First-principles data

Crystal	Space group	System	Theory	Remark	Result
LaPdCuZn	R3m	(0001) biaxial strain, ε = -1%	WC	-	electronic density of states near the Fermi level (within about 0.2 eV) 0.621 states/eV per atom; mean Fermi velocity ⟨v_F⟩ 4.885 10⁵ m/s
Ta2MoOs	Fm-3m	(111) biaxial strain, ε = +1.5%	revTPSS	-	electronic density of states near the Fermi level (within about 0.2 eV) 0.269 states/eV per atom; mean Fermi velocity ⟨v_F⟩ 4.777 10⁵ m/s
A15 Nb3Sn	Pm-3n	(110) biaxial strain, ε = -1%	r²SCAN+SOC	doubtful: the cells may differ in a second way, such as a distortion that only some of them made, so their differences needn't come from the stated change	electronic density of states near the Fermi level (within about 0.2 eV) 1.252 states/eV per atom
CrO3	Pm-3m	-	r²SCAN-L	not the ground state	electronic density of states near the Fermi level (within about 0.2 eV) 0.974 states/eV per atom; mean Fermi velocity ⟨v_F⟩ 2.722 10⁵ m/s; DOS spin polarization near E_F 37.52 %; largest local magnetic moment (spin contribution) 2.939 Bohr magnetons
LaCu2As2	P-3m1	-	PBEsol	-	electronic density of states near the Fermi level (within about 0.2 eV) 0.562 states/eV per atom
YFeC2	Amm2	-	PBEsol+SOC	-	electronic density of states near the Fermi level (within about 0.2 eV) 0.580 states/eV per atom; largest local magnetic moment (spin contribution) 0.786 Bohr magnetons; largest single-atom μ_orb (magnitude) 0.025 Bohr magnetons
Fe2Co7	P-31m	-	OFR2	-	electronic density of states near the Fermi level (within about 0.2 eV) 0.864 states/eV per atom; DOS spin polarization near E_F -68.01 %; largest local magnetic moment (spin contribution) 2.561 Bohr magnetons
Ge3Si4C3	R3m	-	MS2	-	electronic density of states near the Fermi level (within about 0.2 eV) 0.117 states/eV per atom
WMo2Si2C5	R3m	-	r2SCAN	-	electronic density of states near the Fermi level (within about 0.2 eV) 0.441 states/eV per atom
ZrCu3S4	P-43m	-1% biaxial strain in the (001) plane	PBEsol	-	electronic density of states near the Fermi level (within about 0.2 eV) 0.933 states/eV per atom; strain energy 1.648 meV per atom; ⟨σ_∥⟩ (tension positive) -1.004 GPa
Hf2NbGe2	P4/mbm	-	r²SCAN+SOC	-	electronic density of states near the Fermi level (within about 0.2 eV) 0.412 states/eV per atom
La3Ga4	Immm	-	r²SCAN+rVV10+SOC	-	electronic density of states near the Fermi level (within about 0.2 eV) 0.580 states/eV per atom
NbCrB2	Amm2	-	vdW-DF-cx	-	electronic density of states near the Fermi level (within about 0.2 eV) 0.534 states/eV per atom; mean Fermi velocity ⟨v_F⟩ 3.765 10⁵ m/s
ThCr2Si2-type BaRu2As2	I4/mmm	on the lattice of BaMn2As2	LDA	-	electronic density of states near the Fermi level (within about 0.2 eV) 0.523 states/eV per atom
NbWMoS6	P3m1	-	HSE06	-	electronic density of states near the Fermi level (within about 0.2 eV) 0.234 states/eV per atom
Mo2W3Ni	Amm2	at 8 gigapascals	HSEsol	-	electronic density of states near the Fermi level (within about 0.2 eV) 0.689 states/eV per atom